tetragonal Ba3CaMg2 (P4/mmm) was studied in DFT-HSE06, where its volume per atom equals 46.6 A^3/atom.
tetragonal Co2HfSi2 (I4/mmm) (+3% biaxial strain parallel to (100)) was studied in r2SCAN-L, where its volume per atom equals 13.6 A^3/atom.
Within DFT-PBEsol, tetragonal Sc2ZrZn3 (P4/mmm) is found to have a volume per atom of 17.9 A^3/atom.
Within DFT-HSE06, tetragonal Y4SiGeS2 (I-4m2) is found to have a volume per atom of 23.2 A^3/atom.